First-principles data

* MnReB8 [P2/m], on the lattice of MnFeB8: PET-OMat-S (machine-learned potential) shear modulus (Hill average) 225.0 GPa, Young's modulus (Hill average) 560.0 GPa, Poisson's ratio (Hill average) 0.244, longitudinal speed of sound in a polycrystal 9.378 km/s, transverse speed of sound in a polycrystal 5.456 km/s, elastic Debye temperature 933.4 K